First-principles data

Calculations on the reaction O-[C3H9Si]* + MoO2Cl2 → O-MoO2Cl* + [C3H9Si]Cl at a full inhibitor layer of hexamethyldisilazane (bound by SiMe3(NHSiMe3) + H* → SiC3H9* + SiC3H11N; 2.8 per nm²), less one molecule per cell, on a-SiO2 with an OH site density of 4.1 sites/nm² (1.45 nm² cell, gas at 10 Pa) with transition-state theory on rev-vdW-DF2//r2SCAN+rVV10 (remark: not checked against measurements; one patch of a glass that a learned potential made; the slab has a lower form; with estimated vibrations) yield a log10 of the net turnover frequency in s⁻¹ at 250 °C, neglecting competing reactions of -11.4, a log10 of the net turnover frequency in s⁻¹ at 400 °C, neglecting competing reactions of -9.0 and a log10 of the net turnover frequency in s⁻¹ at 550 °C, neglecting competing reactions of -7.3.